Simulation summary

We ran DFT-r2SCAN on the W-Ga pair ($\mathrm{W_{In}}$–$\mathrm{Ga_{In}}$) in c-In$_{2}$O$_{3}$ (In site (6 × O, 2.13–2.23 Å), q = +3) (remark: such values missed their lab check) and found that its O 1s initial-state CLS (binding-energy scale, perfect-crystal reference) of one atom at a distance of 1.1 Å from the defect centre is 1.49 eV, its O 1s initial-state CLS (binding-energy scale, perfect-crystal reference) of one atom at a distance of 1.5 Å from the defect centre is 1.96 eV, its O 1s initial-state CLS (binding-energy scale, perfect-crystal reference) of one atom at a distance of 2.4 Å from the defect centre is 1.16 eV, its O 1s initial-state CLS (binding-energy scale, perfect-crystal reference) of one atom at a distance of 2.6 Å from the defect centre is 1.14 eV, its initial-state O 1s ΔBE referenced to the defect-free host (1 atom, distance to defect center 2.8 Å, algebraic minimum over 2 nonequivalent sites at that distance) is 1.48 eV and its initial-state ΔE$_{B}$(O 1s) w.r.t. perfect crystal (one atom at r = 2.8 Å from defect center, higher-valued of 2 site types at this r) is 2.02 eV.
We ran harmonic transition-state theory on optB88-vdW//rev-vdW-DF2 on the elementary step RuCl₄* + AlH₃* → AlH₃Cl* + RuCl₃* on Al/Ru-terminated RuAl(110) (remark: the same calculation in rev-vdW-DF2 missed its lab check on barriers; only an estimate, as no saddle converged; further bonds break past the saddle) and found that its log10 k$_{fwd}$ (s⁻¹ per site, unit coverages) at 200 °C is 2.5, its log10 k$_{fwd}$ (s⁻¹ per site, unit coverages) at 300 °C is 4.4, its log10 k$_{fwd}$ (s⁻¹ per site, unit coverages) at 400 °C is 5.7 and its log10 of the reverse reaction rate per site in s⁻¹ at unit coverages and 300 °C is 10.1.
We ran PBEsol on r2SCAN geometries on a substitutional Sn impurity at the Si site in RhSi (Pnma) (chemical potentials bounded by the elemental phases or spontaneous vacancy formation, competing compounds not considered) (remark: not checked against measurements) and found that its solution energy of Sn under Rh-rich conditions, relative to bulk Sn is -0.20 eV and its solution energy of Sn under Si-rich conditions, relative to bulk Sn is 1.57 eV.
We ran RPBE on r2SCAN geometries on an extra V atom in amorphous Ta40W35Si25 (relaxed from the largest voids, mean over sites) (remark: the same calculation in r2SCAN missed its lab check; a learned potential made the glass; other atoms move most in some hops; the glass settled further at some sites; single hops understate the barrier to diffusion) and found that its migration barrier of the lowest-energy single hop, relative to its starting site is 1.20 eV and its solution energy at the transition state of the lowest-barrier hop (bulk V reference) is 1.77 eV.
When interstitial Ar diffusion in Ti$_{2}$AlC (P6$_{3}$/mmc) (Ar replacing and ejecting Al, fast direction in (001)) is calculated with r2SCAN+rVV10 + harmonic transition-state theory on rescaled r2SCAN geometries and vibrations (remark: not checked against measurements; one hop wasn't confirmed by a DFT saddle, so a barrier may be higher; a lower path may have been missed; most of the impurity would be trapped at vacancies, so a measured diffusivity would be lower), the log₁₀ D (D in m²/s) at 100 °C is -14.8, the log₁₀ D (D in m²/s) at 400 °C is -10.9, the log₁₀ D (D in m²/s) at 800 °C is -9.1, the activation energy for diffusion from the Arrhenius slope at 400 °C is 0.65 eV and the log10 D$_{0}$ (D$_{0}$ in m²/s, T = 400 °C) is -6.0.
We ran LDA on r2SCAN+rVV10 geometries on a t-ZrO$_{2}$ (110) slab in vacuum (P42/nmc, 6 cation layers) (indexing cell: 3.6 × 3.6 × 5.2 Å, adsorbate: O (as peroxide), coverage per face: 2 O per 26 Å² cell) (remark: not checked against measurements; the bare film is only metastable; it may have no barrier to the lower form; only metastable) and found that its adsorption energy per O atom as peroxide, relative to the bare film and O$_{2}$ (negative if favorable) is -0.522 eV.
When an N atom (bonded to 2 Al at 1.80 to 1.81 Å and 1 Ga at 1.84 Å; 0.0 Å from the defect's centre; 0.9 Å into the Al0.25Ga0.75N from the interface at the N face (000-1) of Al0.25Ga0.75N) at an N dangling bond (backed by two Al and one Ga) (charge -1; 0.9 Å into the Al0.25Ga0.75N from the interface at the N face (000-1) of Al0.25Ga0.75N) in a stack of Si$_{3}$N$_{4}$/Al$_{0.25}$Ga$_{0.75}$N system (polar Al$_{0.25}$Ga$_{0.75}$N orientations) is calculated with DFT-HSE06 (remark: one small model of the interface), the ground-state IAO charge of N is -1.07 e.
We ran optB88-vdW//rev-vdW-DF2 on the reaction MoI$_{4}$* → MoI$_{3}$* + I* on Si-terminated Mo$_{3}$Si(110) precovered with 3.7 N(CH$_{3}$)$_{2}$ per nm² (supercell area of 1.35 nm²) (remark: the same calculation in rev-vdW-DF2 missed its lab check on clean surfaces' barriers; the layer rearranges into a higher form than its reference, and a lower one may exist; the barrier may be too high, as the path starts above the reactants' lowest state; the search may have missed a lower arrangement of the layer) and found that its E$_{a}$ from the adsorbed reactant is 1.02 eV.
We ran rev-vdW-DF2 on the reaction SiH2Cl2* → SiH2Cl* + Cl* on Ru/Si-terminated CsCl-type RuSi(110) precovered with 3.1 PF3 per nm² (0.97 nm² cell) (remark: not checked against measurements; it may split as it lands) and found that its reaction energy relative to isolated adsorbed species, without coadsorbate interactions is 0.10 eV.
We ran DFT-HSE06 on the Zr-Si pair ($\mathrm{Zr_{Hf}}$–$\mathrm{Si_{Hf}}$) in o-HfO$_{2}$ (Pca2$_{1}$) (charge -1, spin 1/2, about C1 symmetry, nucleus: O with 1 Si at 1.71 Å and 2 Hf at 2.11 to 2.23 Å, 1.71 Å from the atom with the most spin) (remark: the electron may be partly the host's own) and found that its local p-channel spin population (PAW-sphere projection) is 0.033 electrons.
We ran rev-vdW-DF2 on SiH2I2 adsorbed on Si-terminated NbSi2(10-12) precovered with 3.9 N(CH3)2 per nm² (1.53 nm² cell) (remark: this method missed its lab check on clean surfaces; an adsorbed state may be short-lived; it may split as it lands; an adsorbate has partly split; it binds differently on the clean surface) and found that its adsorption energy difference from the bare surface (positive if weaker) is 1.18 eV.
We ran rev-vdW-DF2 on SiH$_{3}$SiH$_{2}$* on hfac-precovered Ir(111) (1.9 hfac/nm²) (1.61 nm² cell, hfac: hexafluoroacetylacetonate) (remark: an adsorbed state may be short-lived; only a state on top of the layer, and a chemisorbed one may have been missed) and found that its Bader charge on the adsorbate (net) is 0.26 e, its change in surface work function after adsorption is -1.03 eV and its harmonic ν$_{max}$ of the adsorbate is 2214 cm-1.